DFT results

With DFT (r2SCAN), we obtain for hexagonal BaSrGa2Si2 (P63/mmc, hexagonal) a bulk modulus of 56 GPa.
Calculations on C5NCl5 (Pc) with r2SCAN+rVV10 yield a bulk modulus of 13 GPa.
With DFT (r2SCAN), we obtain for Ag2GaS3 (Imm2) a bulk modulus of 64 GPa.
With DFT (r2SCAN), we obtain for tetragonal BaAuIn2Si (I4mm, tetragonal) a bulk modulus of 59 GPa.
Calculations on monoclinic Y2CuGe2 (C2/m, monoclinic) with DFT (r2SCAN) yield a bulk modulus of 92 GPa.
Calculations on rhombohedral Sc4Cu2AuZn (R-3m, rhombohedral) with DFT (r2SCAN) yield a bulk modulus of 96 GPa.
Calculations on rhombohedral Ca2Rh3Ga (R-3m, rhombohedral) with DFT (r2SCAN) yield a bulk modulus of 119 GPa.
Calculations on tetragonal SrPtZnAl2 (I4mm, tetragonal) with DFT (r2SCAN) yield a bulk modulus of 75 GPa.